Calculated properties

crystal, space group, system, method, remark, result, expt.
Mg2GeP2Se, I-4m2, -, HSE06, -, calculated minimum direct energy gap 1.38 eV, -
Sc₃ZrNb₂N₆, Cmcm, -, PBEsol, -, magnetization M 0.00 μB per atom, -
Fe₃CoSi₄(0001) surface, P3, -, PBEsol, -, specific surface energy 2.59 J m⁻², -
calcite-type AlBO3, R-3c, -, "r2SCAN with the gap of HSE06, with independent particles", -, max. principal optical refractive index extrapolated to zero photon energy 1.73; oscillator energy in the single-oscillator model of refractive index dispersion 14.8 eV, -
Sc₃TaN₄, Cmmm, -, r²SCAN, -, V/N 11.0 Å^3/atom, -
GeWO₄, P2₁3, -, r2SCAN+U, -, density 5.46 g/cm³; formation energy ΔEcp relative to the most competing phases 134 meV per atom, -
HfV₃O₈, Pc, temperature: 300, HSE06, without scattering by spins, "lattice thermal conductivity (LTC) along the highest-LTC direction, HSE06-BTE, 300 K 4.39 W/(m K); average isotopically pure lattice thermal conductivity at room temperature (BTE, HSE06) 3.69 W/(m K); lattice thermal conductivity along the a axis at room temperature from the Boltzmann transport equation with HSE06 3.54 W/(m K); lattice contribution to the thermal conductivity along b at room temperature (Boltzmann transport, HSE06 hybrid functional) 3.15 W/(m K); BTE-predicted c-direction phonon thermal conductivity κph at room temperature in HSE06 4.38 W/(m K)", -
CrHfAsO₆, P3̄1c, -, r2SCAN+U, -, magnetization M 0.00 μB per atom, -
epsilon-CoSi, -, -, r²SCAN, -, V/N 10.5 Å^3/atom, -
BNH, Cm, -, r2SCAN+rVV10, -, shear modulus 27 GPa; E-modulus 68 GPa, -
KCuS, Cmcm, -, r2SCAN+rVV10, -, bulk modulus 23 GPa, -
BaPrCuS₃(130) surface, Cmcm, -, r2SCAN+rVV10, -, specific surface energy 0.62 J m⁻², -
Ga₄SbSi₃P₃N₁₂(211) surface, P4̄3n, -, r²SCAN, may be polar, specific surface energy 2.18 J m⁻², -
Li₈Mg₄Hg₃ZnP₈, Pm, -, r²SCAN, -, magnetization M 0.00 μB per atom, -
Pb₇Bi₄Te₁₁Se₂, P1̄, "temperature: 600, bands: hse06", "Boltzmann transport with scattering in proportion to the density of states (r2SCAN's bands fitted to HSE06's, with spin-orbit coupling)", -, "S (undoped, T = 600 K, τ⁻¹ ∝ DOS) -339 uV/K", -
GeNb₃O₃Br₈F, P1, -, G0W0 from r2SCAN (with r2SCAN's spin-orbit coupling added), -, calculated minimum direct band gap (G0W0+SOC) 1.98 eV; calculated difference between the direct and fundamental band gaps (G0W0+SOC) 0.07 eV, -
SrZrO₃, Pnma, -, r²SCAN, -, shear modulus 90 GPa; E-modulus 227 GPa, Young's modulus 170 GPa (perovskite)
MgGa₂GeN₄, Cmc2₁, -, r²SCAN, -, V/N 11.5 Å^3/atom, -
Gd₂W₃O₁₂, Ia3̄d, -, "HSE06, on the structure from r2SCAN", -, electronic dielectric constant 2.72, -
Ti₂Co₂SnSe(101) surface, P4̄m2, no spin, r²SCAN, may be polar, specific surface energy 1.78 J m⁻², -
Ca₄Ta₃NbN₈(141) surface, P2/m, -, r²SCAN, -, specific surface energy 1.02 J m⁻², -
AgGaSi2P4, I-4, (121) surface, r2SCAN+rVV10, -, specific surface energy 1.08 J m⁻², -
Hf₂ZrB₄P, P6̄m2, -, r²SCAN, -, bulk modulus 217 GPa, -
NaPd₃Tl₄Pb, P6/mmm, -, r²SCAN, -, formation energy -0.16 eV per atom, -